| formula | space group | case | method | remark | result |
|---|---|---|---|---|---|
| Al2AsInP2(10-10) surface | P63mc, #186 | slab thickness = 3.5 Å | HSE06 | - | mean distance to the nearest neighbour 2.348 Å; distance between the film's outermost nuclei 3.056 Å; shortest distance between two atoms 2.289 Å |
| AlMnPtTi(110) surface | F-43m, #216 | slab thickness = 4.2 Å | r2SCAN | doubtful | mean distance to the nearest neighbour 2.568 Å; distance between the film's outermost nuclei 2.504 Å; shortest distance between two atoms 2.562 Å |
| ScIn3AlN5 | Imm2 | (100) surface, 5.1 Å film | r2SCAN | - | mean distance to the nearest neighbour 2.025 Å; shortest distance between two atoms 1.857 Å |
| CuTi4Zn(110) surface | P4/mmm, #123 | slab thickness = 8.2 Å | r2SCAN | - | mean distance to the nearest neighbour 2.636 Å; distance between the film's outermost nuclei 6.237 Å; shortest distance between two atoms 2.554 Å |
| CrRh(100) surface | Cmmm, #65 | slab thickness = 5.7 Å | r2SCAN | - | mean distance to the nearest neighbour 2.276 Å; distance between the film's outermost nuclei 4.859 Å |
| GaNiZr4(101) surface | P4/mcc, #124 | slab thickness = 8.2 Å | r2SCAN | - | mean distance to the nearest neighbour 2.669 Å; distance between the film's outermost nuclei 6.778 Å; shortest distance between two atoms 2.516 Å |
| Ni3Rh2 | - | slab cut parallel to the (0001) plane, roughly 10 Å in thickness, a {111} face of the cubic parent, outermost nickel substituted with platinum | PBEsol | - | mean distance to the nearest neighbour 2.543 Å; height between the outermost atoms 8.727 Å; distance from a replaced site to the nearest atom of the rest of the film 2.778 Å |
| CoNi2Ru(10-10) surface | R-3m, #166 | slab thickness = 6.6 Å | PBEsol | - | mean distance to the nearest neighbour 2.413 Å; distance between the film's outermost nuclei 5.682 Å; shortest distance between two atoms 2.347 Å |
| O3SnSr(11-20) surface | R-3c, #167 | slab thickness = 11.5 Å | HSE06 | - | mean distance to the nearest neighbour 2.102 Å; distance between the film's outermost nuclei 10.69 Å; shortest distance between two atoms 1.940 Å |
| Ag4HfZn5(110) surface | P4/mmm, #123 | slab thickness = 8.7 Å | r2SCAN | - | mean distance to the nearest neighbour 2.700 Å; distance between the film's outermost nuclei 6.703 Å; shortest distance between two atoms 2.658 Å |
| Ag2ScZn(001) surface | Cmcm, #63 | slab thickness = 6.9 Å | r2SCAN | - | mean distance to the nearest neighbour 2.832 Å; distance between the film's outermost nuclei 4.640 Å; shortest distance between two atoms 2.807 Å |
| Zn2Sn2GeO8 | C2/m | (100) surface, 5.2 Å film | PBEsol | - | mean distance to the nearest neighbour 1.930 Å; distance between the film's outermost nuclei 3.308 Å; shortest distance between two atoms 1.874 Å |